With G0W0 with the Wannier-Mott model (from r2SCAN), we obtain for GaN a lowest direct exciton energy (G0W0+BSE) of 3.44 eV.
With G0W0 with the Bethe-Salpeter equation (from r2SCAN), we obtain for O3-NaScO2 in R-3m a lowest direct exciton energy (G0W0+BSE) of 6.37 eV and a calculated excitonic binding energy entering the optical bandgap of 1.24 eV.
With G0W0 with the Bethe-Salpeter equation (from r2SCAN), we obtain for Sr2LaSbO6 in P21/c a lowest direct exciton energy (G0W0+BSE) of 5.64 eV and a calculated excitonic binding energy entering the optical bandgap of 0.79 eV.
Calculations on CaO with G0W0 with the Bethe-Salpeter equation (from r2SCAN) yield a lowest direct exciton energy (G0W0+BSE) of 6.36 eV and a calculated excitonic binding energy entering the optical bandgap of 0.54 eV.